Simulation summary

A (112̄0)-oriented surface of Ga4 Hg1 Sb4 Te1 in R3m was studied in the study of adsorption in HSE06+D4 (starting from r²SCAN+rVV10's structures), where its energy of adsorption of oxygen from D4-corrected HSE06 equals 0.83 eV, its energy of adsorption of sulfur from D4-corrected HSE06 equals -0.40 eV and its E_ads(O) − E_ads(S) (HSE06+D4) equals 1.234 eV. Within the study of adsorption in HSE06+D4 (starting from r²SCAN+rVV10's structures), the (10-14) surface of Pb2SeS in R-3m is found to have an energy of adsorption of oxygen from D4-corrected HSE06 of 2.17 eV, an energy of adsorption of sulfur from D4-corrected HSE06 of 0.52 eV and an E_ads(O) − E_ads(S) (HSE06+D4) of 1.646 eV. A (102)-oriented surface of Cd2 Cu1 Ga1 Te4 in I4̄2m was studied in the study of adsorption in HSE06+D4 (starting from r²SCAN+rVV10's structures), where its energy of adsorption of oxygen from D4-corrected HSE06 equals 1.58 eV, its energy of adsorption of sulfur from D4-corrected HSE06 equals 0.40 eV and its E_ads(O) − E_ads(S) (HSE06+D4) equals 1.183 eV. Within the study of adsorption in HSE06+D4 (starting from r²SCAN's structures), the (0001) surface of Hf3Al4C6 in R-3m is found to have an energy of adsorption of oxygen from D4-corrected HSE06 of 1.15 eV.